Simulation summary

| Crystal | Space group | System | Functional | Formation energy [eV/atom] |
|---|---|---|---|---|
| ZnCo2MnO4 | Amm2 | - | r²SCAN+U | -1.49 |
| La1 Pd2 Ti4 | No. 59 | - | DFT-r2SCAN | -0.39 |
| O1 Ru1 Ti2 | No. 12 | - | DFT-r2SCAN | -1.75 |
| Bi8 Rh7 Ti8 | No. 216 | - | r²SCAN+rVV10 | -0.52 |
| Ag3 Ga1 O5 Si1 | No. 2 | - | DFT-r2SCAN | -1.48 |
| In1 O3 W1 | No. 2 | - | r²SCAN+rVV10 | -1.91 |
| Br6 Cs2 Er1 In1 | No. 14 | - | HSEsol | -1.80 |
| Ni2NbO5 | Pbcn | - | r²SCAN+U | -1.94 |
| O2 Sc2 Te1 | No. 194 | - | r²SCAN+rVV10 | -3.00 |
| As1 Mn1 Pd5 | No. 123 | - | DFT-r2SCAN | -0.45 |
| Ge1 O2 Zr2 | No. 63 | - | DFT-r2SCAN | -2.52 |
| Al2RhO5 | P21/c | - | DFT-r2SCAN | -2.36 |
| Nb1 O4 Rh1 | No. 113 | - | DFT-r2SCAN | -2.09 |
| Ge1 Se3 | No. 14 | - | r²SCAN+rVV10 | -0.17 |
| RhSbS3 | R-3 | - | vdW-DF3-opt2 | -0.36 |
| Fe1 Mn1 Ru2 Sc2 | No. 40 | - | DFT-r2SCAN | -0.34 |
| Mg5 N2 Te2 | No. 74 | - | r²SCAN+rVV10 | -0.86 |
| Bi2 Sb1 Te6 Y1 | No. 11 | - | r²SCAN+rVV10 | -0.57 |
| Al3 Mg1 O1 | No. 156 | - | DFT-r2SCAN | -1.07 |
| In1 O4 Ru1 | No. 65 | - | DFT-r2SCAN | -1.33 |
| MnScTiO5 | Pnma | - | r²SCAN+U | -3.08 |
| Mo1 Se3 Y1 | No. 2 | - | r²SCAN+rVV10 | -1.28 |
| Hf1 Si2 Zn1 | No. 129 | - | DFT-r2SCAN | -0.37 |
| Co2 O4 Zn1 | No. 74 | without spin polarization | r²SCAN+U | -1.25 |